Computed values

| formula | system | method | remark | molecular ΔE_ads (negative for binding) [eV] |
|---|---|---|---|---|
| amorphous SiO2 surface with an OH density of 4.1 nm⁻² | (2,4-dimethylpentadienyl)(ethylcyclopentadienyl)ruthenium adsorbed on a full inhibitor layer of trimethoxy(propyl)silane (bound by Si(nPr)(OMe)3 + H* → SiC5H13O2* + CH4O; 2.8 per nm²), less one molecule per cell,, supercell area of 1.45 nm² | optB88-vdW//r2SCAN+rVV10 | not checked against measurements; one patch of a glass that a learned potential made; the slab has a lower form | -1.24 |